{"formula": "zinc-blende GaP", "sg": "F-43m", "case": "N on P's site next to a vacancy of P, charge -1, C1 symmetry, local vibrational mode: the 2nd highest of 3", "xc": "r²SCAN", "isotopic shift in harmonic frequency on replacing the defect's ¹⁴N with ¹⁵N [cm-1]": -15.0}
{"formula": "Ir(C2H4)* dissociation to Ir* + C2H4* on the Al/Ir-terminated (110) surface of IrAl with a precoverage of 5.9 AlCl per nm²", "case": "1.02 nm² cell", "xc": "r²SCAN+rVV10//rev-vdW-DF2", "remark": "the same calculation in rev-vdW-DF2 missed its lab check on clean surfaces' barriers; the layer rearranges into a higher form than its reference, and a lower one may exist; only an estimate, as no saddle converged", "energy barrier for the surface reaction from the adsorbed initial state [eV]": 2.06}
{"formula": "single Ru adatom on bare rutile TiO2(110)", "xc": "HSE06//r²SCAN+rVV10", "remark": "the same calculation in r2SCAN+rVV10 missed its lab check on barriers; the adatom is metastable, as it's lower once it enters or rearranges the surface; assumes that the spin changes freely along the path; depends on the slab's thickness", "adatom migration barrier for hopping in the most favorable direction [eV]": 0.169}
{"formula": "monoclinic HfO2", "sg": "P2_1/c, monoclinic", "case": "La_Hf-W_Hf pair, charge +2, spin 1/2, about C1 symmetry, nucleus: Hf with 7 O at 2.01 to 2.24 Å, 2.22 Å from the atom with the most spin", "xc": "DD-PBE0 on HSE06 geometries", "Voronoi atomic spin population ρ [electrons]": -0.005}
{"formula": "bixbyite In2O3", "sg": "Ia-3, cubic", "case": "Ga_In-Si_In pair, charge +1, on the In site with 6 O at 2.13 to 2.23 Å", "xc": "r²SCAN", "remark": "such values missed their lab check", "O 1s initial-state CLS (binding-energy scale, perfect-crystal reference) of one atom at a distance of 5.3 Å from the defect centre [eV]": 0.54}
{"formula": "the gas-phase ion-pair formation e⁻ + Pt(MeCp)HMe2 → PtHMe2⁺ + MeCp⁻ + e⁻", "xc": "B2GP-PLYP-D3(BJ)//ωB97X-D3(BJ)", "remark": "not checked against measurements", "thermodynamic energy threshold E_thr at 0 K [eV]": 8.76}
{"formula": "substitutional C on an O site with added H near the amorphous HfO2/amorphous In3GaZn2O8 interface", "case": "6.4 Å into the amorphous In3GaZn2O8 from interface 2", "xc": "HSE06", "remark": "one site in one model; includes a wider rearrangement of the stack; the passivant doesn't stay bonded at the defect; not checked against measurements", "ΔE_pass relative to H2 molecules, EF at mid-gap of a-In3GaZn2O8 (negative = exothermic) [eV]": -2.18}
{"formula": "gallium nitride GaN", "case": "In_Ga-Li_i pair, charge +1, atom: In with 4 N at 2.10 to 2.12 Å, part of the defect", "xc": "r²SCAN", "ground-state partial charge on indium from Bader analysis [e]": 1.56}
{"formula": "aqueous cleavage of the B-O bond of [BF3-OSiH3]⁻ (a cluster model of borosilicate glass) by acid hydrolysis with H3O⁺", "case": "3 further explicit waters, etchant at 1 mol/L, direct path with no adduct", "xc": "B3LYP-D4/C-PCM", "remark": "this method missed its lab check", "free energy rise between the two structures that determine the ωB97M-V barrier (25 °C) [kJ mol⁻¹]": 110.5}
{"formula": "scission of surface-bound Al(CH3)3 into surface-bound Al(CH3)2 and CH3 on Rh(211) predosed with Cl to 5.6 atoms/nm²", "case": "1.07 nm² cell", "xc": "harmonic transition-state theory on RPBE//rev-vdW-DF2", "remark": "a bond is so stretched that an adsorbate may be little more than its pieces; an adsorbed state may be short-lived; it may split as it lands; the saddle has no imaginary mode on a rigid slab; the layer rearranges into a higher form than its reference, and a lower one may exist; may be too fast, as any rise to the separated fragments isn't counted; the reactant is unbound in this method, so this means little", "log10 of the rate constant of the forward reaction in s⁻¹ at 200 °C": 11.8, "log10 of the rate constant of the forward reaction in s⁻¹ at 300 °C": 12.0, "log10 of the rate constant of the forward reaction in s⁻¹ at 400 °C": 12.1}
{"formula": "amorphous In-Ga-Zn oxide (In:Ga:Zn = 2:3:1)", "case": "O atom (of a hydroxyl; neighbours In at 2.20 Å (which has 6 O), In at 2.24 Å (5 O), In at 2.26 Å (5 O); H at 0.980 Å; 0.98 Å from the defect) at interstitial H (charge +1; as a hydroxyl; nearest metals Zn at 2.5 Å, Ga at 2.6 Å, In at 2.6 Å, In at 2.7 Å and In at 2.7 Å)", "xc": "LAK with a full core hole on r²SCAN geometries", "remark": "such values missed their lab check; a learned potential made the glass", "E_onset(with defect) − E_onset(without defect) for the same atom's O K-edge absorption [eV]": 2.38, "O K-edge absorption centroid shift relative to the same atom without the defect [eV]": 0.99}
{"formula": "YF3(010) slab", "case": "reaction Y* + 3 F* + 3 HI(g) → Y vacancy + YI3(g) + 3 HF(g) at a top Y atom (originally bonded to 8 F), 1.66 nm² cell", "xc": "ωB97M-V//r²SCAN+rVV10", "remark": "r2SCAN+rVV10 missed its lab check on which materials etch", "total reaction energy per atom removed [eV]": 6.96}
{"formula": "product complex of the gas-phase protolysis Mo((CH3)3CN)2(N(CH3)2)2 + HI → Mo((CH3)3CN)2(N(CH3)2)I + HN(CH3)2", "case": "singlet", "xc": "ωB97X-D3(BJ)", "entropy minus the summed entropies of the isolated reactants, all at 1 bar and 298 K [J/(mol K)]": -187.5, "Hirshfeld charge of the first reactant fragment [e]": 0.20}
{"formula": "the reaction CH3CHCHC* → CH2CHCHC* + H* on Co(0001)", "xc": "harmonic transition-state theory on rev-vdW-DF2", "remark": "this method missed its lab check on barriers", "log10 of the rate constant of the forward reaction in s⁻¹ at 200 °C": 9.8, "log10 of the rate constant of the forward reaction in s⁻¹ at 300 °C": 10.3, "log10 of the rate constant of the forward reaction in s⁻¹ at 400 °C": 10.6, "log10 of the reverse rate constant in s⁻¹ at 300 °C, per site at unit coverages": 7.4}
{"formula": "single O vacancy in the near-interface region of an amorphous SiO2/(-201)-oriented β-Ga2O3 structure", "case": "3.1 Å into the amorphous SiO2 from interface 2, at a site bonded to 2 Si", "xc": "HSE06", "remark": "one site in one model; includes a wider rearrangement of the stack; its rebonding leaves an atom further out short of a bond; not converged with the cell's size; this method missed its lab check", "effective Hubbard correlation energy U of the defect at charge +1 [eV]": -2.81}
{"formula": "clean Ge(100)-p(2×2) with buckled dimers", "case": "P atom (bonded to 3 H, and to Ge of the surface) of intact adsorbed PH3, coverage 0.78 per nm²", "xc": "r²SCAN on r²SCAN+rVV10 geometries", "Bader effective charge of phosphorus in the ground state [e]": 1.48, "Bader charge on P in the core-hole state, including the charge of the hole [e]": 0.20, "Bader electrons gained by the adsorbate upon core-hole creation (overestimates the charge transfer)": 0.54}
{"formula": "bare surface of amorphous InGaZnO4", "case": "reaction N2H4 → NHNH2* + H* (dissociative adsorption), 1.16 nm² cell", "xc": "rev-vdW-DF2//r²SCAN+rVV10", "remark": "r2SCAN+rVV10 missed its lab check on barriers; a lower path may exist; one patch of a glass that a learned potential made", "activation energy from the adsorbed state [eV]": 0.99, "transition-state energy relative to the separated reactants [eV]": -0.96, "reverse barrier [eV]": 0.24}
{"formula": "non-crystalline Ga2O3", "case": "O atom (bonded to 3 Ga; 3.22 Å from the defect) at interstitial H (charge -1; as a hydroxyl; nearest metals Ga at 2.4 Å, Ga at 2.5 Å, Ga at 2.6 Å, Ga at 2.6 Å and Ga at 2.9 Å)", "xc": "HSE06 on r²SCAN geometries", "remark": "such values missed their lab check; a learned potential made the glass; metals trap two of the electrons; includes a lasting rearrangement of the glass", "¹⁷O quadrupolar coupling constant C_Q [MHz]": 5.54}
{"formula": "solid In(C8H18PS2)3 (C8H18PS2 has SMILES CC(C)CP(=S)([S-])CC(C)C)", "case": "molecular crystal, space group R-3, 2 formula units per primitive cell", "xc": "r²SCAN+rVV10//rev-vdW-DF2", "remark": "the same calculation in rev-vdW-DF2 missed its lab check on differences between like compounds", "energy of sublimation in the static-lattice approximation [kJ mol⁻¹]": 205.7, "enthalpy change on sublimation at 298 K [kJ mol⁻¹]": 202.9}
{"formula": "perovskite cell of 8 SrTiO3 units with co-substitution of 2 Sr by Ba and 2 Ti by Zr", "case": "one quasi-random cell, stress-free, space group Cc, pseudocubic axes a ≤ b ≤ c", "xc": "LDA", "remark": "not checked against measurements; omits the quantum motion that keeps real SrTiO3 non-polar; includes local shifts around the defects", "avg. Ti polar shift ∥ a [Å]": 0.058, "average polar displacement of Ti along b [Å]": 0.058, "average polar displacement of Ti along c [Å]": 0.113}
{"formula": "wurtzite GaN with Mg on 4.17% of the cation sites and Sn on 4.17% of the cation sites", "case": "stress-free, one quasi-random Ga44Mg2Sn2N48 cell, uniform polarization reversal through the layered hexagonal structure", "xc": "PBEsol", "remark": "the same calculation in r2SCAN+rVV10 missed its lab check; real films switch at far lower fields", "intrinsic coercive field for forward switching, from the steepest slope of the energy path [MV/cm]": 37.4, "intrinsic switching field from the maximum slope of the energy path, backward [MV/cm]": 37.0}
{"formula": "an extra Ni atom in amorphous InGaZnO4", "case": "mean over cells' lowest sites", "xc": "r²SCAN", "remark": "not checked against measurements; a learned potential made the glass", "(+3/+2) level relative to the valence band maximum [eV]": 0.32}
{"formula": "gaseous PdF2", "case": "name: palladium difluoride", "xc": "G0W0@ωB97X-D3(BJ)//ωB97X-D3(BJ)", "remark": "not checked against measurements; a ground state's spin is unsure", "negative of the energy of occupied level 1 relative to vacuum, counted from the highest, degenerate levels grouped [eV]": 11.7, "negative of the energy of occupied level 2 relative to vacuum, counted from the highest, degenerate levels grouped [eV]": 11.9, "negative of the energy of occupied level 3 relative to vacuum, counted from the highest, degenerate levels grouped [eV]": 12.3, "negative of the energy of occupied level 4 relative to vacuum, counted from the highest, degenerate levels grouped [eV]": 12.8, "negative of the energy of occupied level 5 relative to vacuum, counted from the highest, degenerate levels grouped [eV]": 12.8, "negative of the energy of occupied level 6 relative to vacuum, counted from the highest, degenerate levels grouped [eV]": 13.2}
{"formula": "monoclinic ZrO2", "sg": "P21/c", "case": "C on O's site next to Y on Zr's site, charge 0, spin 1/2, on the O site with 3 Zr at a mean 2.09 Å, about C1 symmetry, nucleus: Zr with 7 O at 2.07 to 2.26 Å, 3.12 Å from the atom with the most spin", "xc": "DD-PBE0 on HSE06 geometries", "remark": "the isotropic part is numerically unsure by about 3 MHz; the isotropic part lacks core polarization", "a_iso(⁹¹Zr) [MHz]": -8.25}
{"formula": "Si-H bond cleavage in SiH(GeH3)(OH)-H (SiGe cluster model) by aqueous HF2⁻", "case": "3 further explicit waters, etchant at 1 mol/L, associative path", "xc": "ωB97M-V/SMD//B3LYP-D4", "remark": "this method missed its lab check", "Gibbs free energy barrier at 25 °C (largest rise from the reactants or any preceding minimum) [kJ mol⁻¹]": 57.8, "log10 k (Eyring, per bond, k in s⁻¹, 25 °C, 1 M etchant)": 2.7, "per-bond log_10(k_TST/L mol⁻¹ s⁻¹) at 25 °C in the dilute limit": 2.7}
{"formula": "Si", "sg": "Fd-3m", "case": "interstitial Au at the 90° Shockley partial, Burgers vector 1/6⟨112⟩, line along ⟨110⟩, glide plane (111), core structure: glide set, with the double-period reconstruction, one defect per 15.4 Å of line", "xc": "dielectric-dependent r²SCAN hybrid on r²SCAN geometries", "remark": "the same calculation in r2SCAN missed its lab check", "binding energy to the dislocation in charge state +1 (positive = attractive) [eV]": 1.44}
{"formula": "clean silicon (001) surface with a 2×1 reconstruction", "case": "reaction SnH4(g) → SnH3* + H* (dissociative adsorption) at the two atoms of one dimer (bare Ge and bare Ge), 2.36 nm² cell", "xc": "r²SCAN+rVV10", "zero-point energy correction to the adsorption energy before reaction [eV]": 0.02}
{"formula": "ordered Hf0.5Zr0.5O2", "sg": "Pc, monoclinic", "case": "Si_Hf-W_Hf pair, polar orthorhombic phase, Hf and Zr in alternate (001) planes, charge 0, spin 1, about C1 symmetry, nucleus: Zr with 7 O at 2.06 to 2.26 Å, 3.35 Å from the atom with the most spin", "xc": "HSE06", "Voronoi atomic spin population ρ [electrons]": 0.008, "l = 0 projected spin population in the atom's PAW sphere [electrons]": 0.003, "d contribution to the site's PAW-sphere spin magnetisation [electrons]": 0.006}
{"formula": "interstitial In in amorphous Ru70Ta30", "case": "relaxed from the largest voids, mean over sites", "xc": "PBEsol on r²SCAN geometries", "remark": "not checked against measurements; a learned potential made the glass", "insertion energy relative to bulk In [eV]": 0.56}
{"formula": "orthorhombic Pca2₁ Hf0.5Zr0.5O2", "case": "(011) film at -3% biaxial strain, one quasi-random Hf16Zr16O64 cell, uniform polarization reversal through the tetragonal structure", "xc": "HSE06 on r²SCAN+rVV10 geometries", "theoretical band gap Eg (at the transition state) [eV]": 5.8}
{"formula": "corundum (Al2O3)", "case": "Ca_Al-La_Al pair, in its lowest form at each charge", "xc": "HSE06", "remark": "the supercell may bias an open shell's anisotropy; not checked against measurements", "rate of change of formation energy with (001) in-plane biaxial tensile strain at charge 0 [meV/%]": -930, "strain derivative of the defect formation energy for uniaxial stress along [100] (tensile strain positive), charge state 0, minimum over defect orientations [meV/%]": -376, "rate of change of the formation energy with uniaxial-stress tensile strain along [100], q = 0, highest value over orientations [meV/%]": -296}
{"formula": "hafnium nitride HfN", "sg": "Fm-3m, cubic", "case": "point defect In_Hf", "xc": "optB86b-vdW on r²SCAN geometries", "remark": "not checked against measurements", "In impurity formation energy, referenced to bulk In and bulk Hf [eV]": 5.32}